DFT results

With optB88-vdW//r²SCAN+rVV10, we obtain for the reaction HfCl4 → HfCl3* + Cl* on bare W(110) (1.13 nm² cell) (remark: r2SCAN+rVV10 missed its lab check on barriers) a transition-state energy relative to the adsorbed state of 0.26 eV and a ΔE‡ relative to the separated reactants of -2.44 eV.